With r2SCAN, we obtain for a Zn atom (bonded to 5 O; 2.68 Å from the defect) at interstitial H (charge -1; as a hydroxyl; nearest metals Zn at 2.5 Å, Ga at 2.6 Å, Ga at 2.6 Å, Zn at 2.7 Å and In at 3.0 Å) in InGaZnO₄ in the amorphous phase (remark: not checked against measurements; a learned potential made the glass; it may ionize in a larger cell; metals trap two of the electrons, and in HSE06 such forms are almost never as stable as charge +1; includes a lasting rearrangement of the glass; without the cell's charged background, about 0.2 eV higher per unit of positive charge; with the core hole its sign may differ) an initial-state Zn 1s binding energy relative to the average for zinc in the defect-free film of -0.20 eV and a Zn 1s binding energy shift without final-state effects, relative to the same atom in the absence of the defect of 0.22 eV.